Compound; Space group; Theory; Result
BaO6PbZr2; Cm, #8; DFT-PBEsol; "a 5.947 Å; unit-cell edge length b 5.881 Å; lattice parameter c 8.328 Å; mass density 7.102 g cm⁻³; average nearest-neighbour interatomic distance 2.153 Å; lattice parameter β (conventional cell) 90.18 degrees"
NbMoN2; P-3m1; DFT-PBE; "a 2.896 Å; lattice parameter c 5.767 Å; mass density 8.599 g cm⁻³; average nearest-neighbour interatomic distance 2.199 Å; shortest Mo–neighbor distance in the first coordination shell 2.190 Å; longest center-to-vertex distance in the Mo coordination polyhedron 2.190 Å"